DFT results

Task: estimate the r2SCAN result for Sn3Ge2Si in Cm.
Answer: E_f 0.09 eV per atom

Task: estimate the PBE result for CaPbZrHfO6 in I-4 (remark: doubtful: it includes the strain energy of another functional's geometry).
Answer: E_f -2.86 eV per atom

Task: estimate the LDA result for SbVSe4 in P-6m2.
Answer: net magnetization 0.14 Bohr magnetons per atom

Task: estimate the PBE result for Hf3SnO8 in I-42m.
Answer: E_f -3.02 eV per atom

Q: What does PBEsol give for HgS in P63mc ([11-20]–[1-100] shear strain: +1.12%)?
A: The strain energy per atom is 0.136 meV atom⁻¹ and the τ_shear is 0.157 GPa.

Task: estimate the r2SCAN result for PtCu5 in Cmmm (uniaxial strain ∥ [001]: -1%).
Answer: maximum first-shell Pt–neighbour separation r_max 2.616 Å and average strain perpendicular to the loading direction 0.412 %

Q: What does MACE-MPA-0 (machine-learned potential) give for zincblende ZnS ([110]–[001] shear strain: +4.5%)?
A: The lowest q = 0 optical phonon frequency ν_opt (minus sign if imaginary) is 245.0 cm^-1.

Task: estimate the PBE result for trirutile-type Al2TeO6.
Answer: mh* (harmonic average over directions) 1.306 m0